| Crystal | Symmetry | Case | Theory | Remark | Result |
|---|---|---|---|---|---|
| MoTiTe2Se2 | - | isolated sheet | revPBE | - | electron affinity 4.85 eV |
| Cd3Mg2Te5 | No. 8 | neutral Te vacancy (site 3 of 5), supercell size: 30 atoms, reference: pure elements | DFT-PBE | - | formation energy 3.62 eV |
| RuIrCo | Imm2 | (100) surface, 6.7 Å film | DFT-PBE | - | magnetic moment 0.54 μB/atom |
| Ag2Na3Cl5 | No. 12 | Br atom occupying a Cl lattice site (site 1 of 3), site fraction 1/15 | DFT-PBE | - | lattice constant a 7.019 Å; lattice constant b 4.052 Å; lattice constant c 16.30 Å; mean distance from the doped site to its 6 nearest neighbours 2.939 Å; change in volume per atom 1.164 % |
| Pt2Si3 | No. 194 | neutral Pt antisite on the Si site (6-fold site), supercell size: 30 atoms, chemical potential limit: Si-rich | PET-MAD-S 1.6 (machine-learned potential) | - | formation energy 1.38 eV |
| wurtzite InAs | No. 186 | neutral In vacancy, simulation box of 36 atoms | DFT-PBEsol | - | calculated gap between filled and empty levels 0.000 eV |
| TaW3 | Fm-3m | (110) surface, 6.7 Å film | EAM (force field) | - | surface energy 2.41 J/m2 |
| (001)-oriented scheelite-type VYO4 surface | - | 11.1 Å thick | DFT-PBE | - | electron affinity 4.60 eV |
| GaAlInYO6 | No. 146 | - | DFT-PBEsol | - | mean electronic relative permittivity 4.403; long-wavelength refractive index (mean over directions) 2.098; birefringence (extraordinary less ordinary index) -0.071 |
| rhombohedral BN | - | isolated sheet, 3-layer stack | rev-vdW-DF2 | doubtful | ionization potential 6.05 eV |
| Pb4C3Ge | P-4m2 | neutral Pb vacancy (next to 4 C), 32-atom cell | DFT-r2SCAN | - | mean outward shift of the defect site's first shell of neighbours 0.078 Å; largest shift of a host atom 0.110 Å |
| ScInGaN3 | P3m1 | neutral N interstitial, 24-atom cell, from the pure elements | DFT-PBE | doubtful: it includes the strain energy of another functional's geometry | formation energy 3.82 eV |
| (100)-oriented Sc3Y2N5 surface | No. 12 | 9.5 Å thick | DFT-PBEsol | - | surface energy 2.84 J/m2 |
| (111)-oriented fluorite-type TiH2 surface | - | 7.7 Å thick | DFT (LDA) | - | density of states within about 0.2 eV of the Fermi level 0.793 states/eV per atom |
| SiGe | No. 40 | neutral Ge vacancy (next to 1 Ge and 3 Si), supercell size: 32 atoms, chemical potential limit: Ge-rich | DFT-r2SCAN | doubtful: a label or description may not fit the structure that was computed | formation energy 3.00 eV |
| In3Sb3SeTe5S3 | No. 8 | - | MS2 | doubtful: it includes the strain energy of another functional's geometry | formation energy -0.26 eV/atom |